Simulation summary

[rev-vdW-DF2] surface-bound CH2CHCHCH on aluminum-terminated Ni2Al3(10-11) (remark: this method missed its lab check): formation energy ΔEf with respect to gaseous CH4 and H2 = 3.08 eV
[HSE] O interstitial close to the Ge(001)/GeO2 interface, 5.2 Å into the amorphous GeO2 from interface 1, bonded to 1 Ge + 1 O at charge 0, bonded to 2 Ge at charge -2, Fermi level at the VBM of Ge, against O2 molecules (remark: one site in one model; the defect moves or rebonds away from this site; its depth differs with its charge; not checked against measurements): defect formation energy in charge state -2 = 1.43 eV
[optB88-vdW//rev-vdW-DF2] CH2(ads) on NbSi2(10-12) (Si-term., 7.8 CH3/nm² preadsorbed), 1.53 nm² cell (remark: the same calculation in rev-vdW-DF2 missed its lab check on clean surfaces; the surface itself rearranges; an adsorbed state may be short-lived; may include a further rebuilding of the surface): formation energy ΔEf with respect to gaseous CH4 and H2 = 1.09 eV, change in adsorption energy relative to the clean surface (positive = weaker binding) = 0.63 eV
[RPBE//rev-vdW-DF2] Ir(cyclo[CCHCHCHCH])(CH2CHCHCH2) on Ir(100) (remark: the same calculation in rev-vdW-DF2 missed its lab check; an adsorbate's ring lies on the surface, and has nearly left its metal): energy of formation from Ir(s), CH4(g) and H2(g) = 9.56 eV
[HISS] Cl_i in amorphous Ga2O3, at a site where it rests at charge -1 as a chloride ion, with Cl bonded to Ga at 2.37 Å, Ga at 2.46 Å, Fermi level at the conduction band minimum, against ½Cl2 (remark: a learned potential made the glass; not checked against measurements; one site in one model; includes a lasting rearrangement of the glass): formation energy in charge state -1 = -1.98 eV
[HSE] near-interface Si vacancy in Si4O5N2/Si(001), 1.0 Å into the Si from interface 1, at a site bonded to 1 O + 3 Si, Fermi level at the VBM of Si, against Si (remark: one site in one model; a nearby site is lower; a lower state of another sort isn't counted; not converged with the cell's size; not checked against measurements): defect formation energy in charge state -2 = 5.89 eV
[HISS] interstitial H near the interface of Si2N2O on Si(001), 0.5 Å into the Si from interface 1, bonded to 1 Si at charge +1, bonded to 1 Si at charge -1, Fermi level at the VBM of Si, against H2 molecules (remark: one site in one model; not checked against measurements): defect formation energy in charge state 0 = 0.88 eV
[PBEsol on r²SCAN geometries] ruthenium monosilicide (space group Pm-3m, no. 221), neutral vacancy on the ruthenium sublattice (V_Ru) (remark: not checked against measurements): formation energy relative to bulk Ru = 2.03 eV
[RPBE//rev-vdW-DF2] SiH2Cl surface species on the silicon termination of C54-TiSi2(111) with C6H6 preadsorbed at an areal density of 1.7 nm⁻², 1.82 nm² cell (remark: the same calculation in rev-vdW-DF2 missed its lab check on clean surfaces): formation energy E_f with respect to gaseous SiH4, HCl and H2 = -0.75 eV
[HSE] interstitial oxygen near the interfaces of SiO2 on the polar basal faces of 4H-SiC, 4.9 Å into the 4H-SiC from interface 2, the C face, (000-1), of 4H-SiC against SiO2, bonded to 1 C + 2 Si at charge +2, bonded to 3 Si at charge -2, Fermi level at the VBM of 4H-SiC, against O2 molecules (remark: one site in one model; not checked against measurements): defect formation energy in charge state +2 = 0.88 eV, defect formation energy in charge state +1 = 0.61 eV, defect formation energy in charge state 0 = 0.76 eV, defect formation energy in charge state -1 = 4.18 eV, defect formation energy in charge state -2 = 6.36 eV
[r²SCAN+rVV10//rev-vdW-DF2] Ta(CH3)3Cl(ads) on Al3Ta(110) (Al-term., 2.9 C2H5/nm² preadsorbed), 1.4 nm² cell (remark: the same calculation in rev-vdW-DF2 missed its lab check on clean surfaces): ΔEf [Ta(s), CH4(g), HCl(g), H2(g) reference] = 0.23 eV, change in adsorption energy relative to the clean surface (positive = weaker binding) = 0.20 eV
[HSE06+D3(BJ)] S on O's site near the interface of amorphous HfO2 on monolayer WS2, 3.0 Å into the amorphous HfO2 from interface 1, at a site bonded to 3 Hf, Fermi level at the VBM of monolayer WS2, against orthorhombic S8 and O2 molecules (remark: one site in one model; includes a wider rearrangement of the stack; not checked against measurements): defect formation energy in charge state +1 = 4.14 eV
[HSE] N on O's site near the interface of amorphous Al2O3 on amorphous InGaZn4O7, 0.8 Å into the amorphous Al2O3 from interface 1, at a site bonded to 2 Al + 1 Zn, Fermi level at the VBM of amorphous InGaZn4O7, against N2 molecules and O2 molecules (remark: one site in one model; not checked against measurements): defect formation energy in charge state +1 = 4.43 eV, defect formation energy in charge state 0 = 4.87 eV, defect formation energy in charge state -1 = 7.09 eV
[r²SCAN+rVV10//rev-vdW-DF2] CCHN adsorbed on Co/Si-terminated CoSi2(110) (remark: the same calculation in rev-vdW-DF2 missed its lab check): formation energy E_f with respect to gaseous CH4, NH3 and H2 = 3.28 eV
[optB88-vdW//rev-vdW-DF2] atomic H adsorbed on Mo(321) precovered with 6.3 I per nm², 1.11 nm² cell (remark: the same calculation in rev-vdW-DF2 missed its lab check on clean surfaces): formation energy relative to H2(g) = -0.56 eV, change in adsorption energy relative to the clean surface (positive = weaker binding) = 0.20 eV
[HISS] O vacancy near the interface of the (001) face of monoclinic ZrO2 on amorphous SiO2, 5.9 Å into the monoclinic ZrO2 from interface 2, at a site bonded to 3 Zr, Fermi level at the VBM of monoclinic ZrO2, against O2 molecules (remark: one site in one model; not checked against measurements): defect formation energy in charge state +2 = -2.53 eV, defect formation energy in charge state +1 = 1.83 eV, defect formation energy in charge state 0 = 6.63 eV, defect formation energy in charge state -1 = 12.44 eV, defect formation energy in charge state -2 = 18.46 eV
[HSE] near-interface oxygen vacancy in a-La2O3/a-HfO2, 3.5 Å into the amorphous La2O3 from interface 1, at a site bonded to 4 La, Fermi level at the VBM of amorphous La2O3, against O2 molecules (remark: one site in one model; a lower electronic state wasn't relaxed; includes a wider rearrangement of the stack; not converged with the cell's size; not checked against measurements): defect formation energy in charge state -2 = 14.77 eV
[HISS] O vacancy in the interface region of SiO2 on relaxed Si0.5Ge0.5(001), 3.1 Å into the amorphous SiO2 from interface 1, at a site bonded to 2 Si, Fermi level at the VBM of Si0.5Ge0.5, against O2 molecules (remark: one site in one model; not checked against measurements): defect formation energy in charge state +1 = 8.55 eV, defect formation energy in charge state 0 = 6.03 eV
[HISS] near-interface Si vacancy in Si3N4/Si(111), 7.0 Å into the Si from interface 1, at a site bonded to 4 Si, Fermi level at the VBM of Si, against Si (remark: one site in one model; not checked against measurements): defect formation energy in charge state +2 = 4.27 eV, defect formation energy in charge state +1 = 4.36 eV, defect formation energy in charge state 0 = 4.58 eV, defect formation energy in charge state -1 = 5.60 eV
[RPBE//rev-vdW-DF2] SiH2CH3* on Mo3Si(110) (Si-terminated) with 5.9 I per nm² pre-adsorbed, 1.35 nm² cell (remark: the same calculation in rev-vdW-DF2 missed its lab check on clean surfaces): formation energy E_f with respect to gaseous CH4, SiH4 and H2 = 1.27 eV, change in adsorption energy relative to the clean surface (positive = weaker binding) = 1.68 eV
[HISS] Ga replacing Si near the interface of SiO2 on the polar Al0.25Ga0.75N surfaces, 2.3 Å into the amorphous SiO2 from interface 1, the metal face, (0001), of Al0.25Ga0.75N against SiO2, at a site bonded to 4 O, Fermi level at the VBM of Al0.25Ga0.75N, against α-Ga and Si (remark: one site in one model; not converged with the cell's size; a hybrid's energy for a metal is a doubtful reference; not checked against measurements): defect formation energy in charge state +1 = 4.78 eV
[HISS] single As vacancy near where HfO2 meets the In-terminated (001) face of InAs, 8.1 Å into the InAs from interface 1, the upper cation-terminated (001) face of InAs against HfO2, at a site bonded to 4 In, Fermi level at the VBM of InAs, against grey As (remark: one site in one model; includes a wider rearrangement of the stack; not converged with the cell's size; not checked against measurements): defect formation energy in charge state -3 = 6.77 eV
[HSE] N replacing O near the interface of an amorphous Al2O3 layer on amorphous InGaZnO4, 5.2 Å into the amorphous Al2O3 from interface 2, at a site bonded to 3 Al, Fermi level at the VBM of amorphous InGaZnO4, against N2 molecules and O2 molecules (remark: one site in one model; not checked against measurements): defect formation energy in charge state 0 = 5.72 eV, defect formation energy in charge state -1 = 8.31 eV
[r²SCAN] H_i near the Al2O3/GaAs(001) interface with As termination, 1.0 Å into the GaAs from interface 2, the lower As-terminated (001) face of GaAs against Al2O3, bonded to 1 As at charge +1, bonded to 1 As at charge -1, Fermi level at the VBM of GaAs, against H2 molecules (remark: one site in one model; not checked against measurements): defect formation energy in charge state +1 = -0.67 eV, defect formation energy in charge state 0 = 0.45 eV, defect formation energy in charge state -1 = 0.78 eV